- triclinic ordered Ta<sub>0.5</sub>Nb<sub>0.5</sub>Te<sub>2</sub> in P1, (010) face: r2SCAN+D4 surface energy σ 0.18 J m⁻²
- (NH₄)₂PtCl₆(111) in #225: r2SCAN+rVV10 surface energy σ 0.18 J m⁻²
- TaNiB in Cmcm, (131) surface, no spin: DFT-r2SCAN surface energy σ 3.05 J m⁻²
- indium antimonide-IV in Cmcm, (010) face: r2SCAN+rVV10 surface energy σ 0.44 J m⁻²
- orthorhombic Co<sub>2</sub>Ir in Cmcm, (010) face, no spin: r2SCAN+rVV10 surface energy σ 3.00 J m⁻²
- Mo5B3 in I4/mcm, (105) surface: DFT-r2SCAN surface energy σ 3.33 J m⁻²
- Na6GaAs3 in P21/c, (102) surface: r2SCAN+rVV10 surface energy σ 0.43 J m⁻²
- monoclinic Bi<sub>3</sub>TeS<sub>6</sub> in P2<sub>1</sub>/m, (10-1) face: DFT (LDA) surface energy σ 0.31 J m⁻²
- tetragonal Sr<sub>3</sub>Sn<sub>4</sub>Sb in I4/mcm, (101) face: r2SCAN+rVV10 (remark: perhaps lowered by a distortion) surface energy σ 0.69 J m⁻²
- tetragonal HfWRe in I4mm, (110) face: DFT-r2SCAN surface energy σ 2.85 J m⁻²
- orthorhombic PbTi<sub>2</sub>SnO<sub>6</sub> in Amm2, (010) face: DFT-r2SCAN surface energy σ 0.92 J m⁻²
- trigonal Fe<sub>3</sub>Co<sub>4</sub>Ge<sub>2</sub> in P-3m1, (10-11) face: DFT-r2SCAN surface energy σ 2.40 J m⁻²